Simulation summary

r2SCAN gives Na incorporated on the Ti sublattice (Na_{Ti}) in titanium trialuminide in I4/mmm (remark: not checked against measurements) a Na impurity formation energy, referenced to bulk Na and bulk Ti of 3.02 eV. r2SCAN gives interstitial I in Rh in Fm-3m (most stable site, I next to 6 Rh, I taken from I2 gas) (remark: not checked against measurements; the small cell strains the interstitial, raising its energy) a solution energy E_sol excluding zero-point energy of 8.39 eV and a ZPE-corrected solution energy of 8.43 eV. r2SCAN+rVV10 on rescaled r2SCAN geometries predicts that the bound F–vacancy pair, with the vacancy on the Ti site, in titanium mononitride in Fm3̄m (F uptake from HF with H₂ evolution, at a site bordered by 3 Ti and 4 N, counting the cost of creating the vacancy by moving one Ti to its elemental phase) (remark: not checked against measurements) has a solution energy E_sol excluding zero-point energy of 6.35 eV and a solution energy with zero-point vibrational energy (ZPVE) evaluated at the r2SCAN level of 6.31 eV. RPBE on r2SCAN geometries gives Mn incorporated on the Co sublattice (Mn_{Co}) in cobalt disilicide in Fm3̄m (Δμ_i ≤ 0 and vacancy E_f ≥ 0 as the only bounds on the rich limits, no limits from other compounds) (remark: not checked against measurements) a Mn impurity formation energy in the Co-rich limit, referenced to bulk Mn of 1.27 eV and a Mn impurity formation energy in the Si-rich limit, referenced to bulk Mn of 0.04 eV. PBEsol on r2SCAN geometries gives an excess La atom in non-crystalline Al₂SiO₅ (q = 0, average of the lowest-energy sites of the cells) (remark: not checked against measurements; a learned potential made the glass; charge or spin leaves the guest in some cells) a formation energy with μ_La = E(bulk La) of -0.91 eV and a solution energy relative to a free lanthanum atom of -5.66 eV. rev-vdW-DF2 on r2SCAN+rVV10 geometries predicts that one Kr atom in amorphous SiO₂ (OH/Si = 1/6, modeled as Si₃₆O₇₅H₆) (site of lowest insertion energy in one supercell, nearest atom of the unperturbed glass 3.53 Å from its center, tightest contact Kr–O 3.55 Å) (remark: not checked against measurements; the glass is a bond-switching model) has a solution energy E_sol (gas-phase reference, negative = bound) of -0.33 eV. optB86b-vdW on r2SCAN geometries predicts that Zr incorporated on the Ni sublattice (Zr_{Ni}) in nickel monoaluminide in Pm3̄m (Δμ_i ≤ 0 and vacancy E_f ≥ 0 as the only bounds on the rich limits, no limits from other compounds) (remark: not checked against measurements) has a Zr impurity formation energy in the Ni-rich limit, referenced to bulk Zr of 2.81 eV and a Zr impurity formation energy in the Al-rich limit, referenced to bulk Zr of 1.75 eV. rev-vdW-DF2 on r2SCAN+rVV10 geometries gives one NH3 molecule in organosilicate glass (SiCOH) with CH2 as a quarter of its bridges (modelled as Si32C16O48H32) (at one cell's lowest site, centred 2.43 Å from the nearest atom of the undisturbed glass, closest contact H to O 2.31 Å) (remark: not checked against measurements; the glass is a bond-switching model) a solution energy E_sol (gas-phase reference, negative = bound) of -0.46 eV. HSE06 on r2SCAN geometries gives an extra Ru atom in hydrogenated amorphous silicon carbonitride (SiCN:H) with 21% H (charge -1, Fermi level at mid-gap, mean over cells' lowest sites) (remark: not checked against measurements; the glass is a bond-switching model; the guest binds to a flaw of the glass in some cells; the glass settled further in some cells) a solution energy relative to a free ruthenium atom of -5.13 eV. r2SCAN gives N trapped at a vacancy in Ti in P63/mmc (N next to 6 Ti, including the vacancy's formation, N taken from N2 gas) (remark: not checked against measurements; a site further from the vacancy may bind it more) a solution energy E_sol excluding zero-point energy of -1.77 eV and a ZPE-corrected solution energy of -1.75 eV. r2SCAN gives Mo incorporated on the Ti sublattice (Mo_{Ti}) in pentatitanium trisilicide in P6₃/mcm (lowest-energy inequivalent site, rich limits bounded by the elemental phases or spontaneous vacancy formation, competing compounds not considered) (remark: not checked against measurements) a Mo impurity formation energy in the Ti-rich limit, referenced to bulk Mo of 0.14 eV and a Mo impurity formation energy in the Si-rich limit, referenced to bulk Mo of -1.16 eV. r2SCAN gives the bound C–vacancy pair, with the vacancy on the N site, in dititanium nitride in P4₂/mnm (C coordinated by 6 Ti, vacancy formation energy included, referenced to diamond and elemental N) (remark: not checked against measurements) a solution energy E_sol excluding zero-point energy of 1.92 eV.